Computed values

Crystal; System; Functional; Remark; Isotropic ⁶⁷Zn hyperfine coupling [MHz]; Principal ⁶⁷Zn hyperfine value (smallest in size) [MHz]; Principal ⁶⁷Zn hyperfine value (middle in size) [MHz]; Principal ⁶⁷Zn hyperfine value (largest in size) [MHz]
InGaZnO4 in the amorphous phase; "Zn atom (neighbours O at 1.94, 2.00, 2.03 and 2.09 Å; H at 1.72 Å; nearest metal Zn at 2.85 Å; 1.72 Å from the defect) at interstitial H (charge 0; as H on metal; nearest metals Zn at 1.7 Å, In at 2.1 Å, In at 2.7 Å, In at 3.1 Å and Ga at 3.3 Å)"; HSE06 on r2SCAN geometries; "a learned potential made the glass; the structure isn't a minimum in HSE06; the isotropic part lacks core polarization; this form is never the stable one in HSE06"; -33.9; -20.4; -33.5; -47.8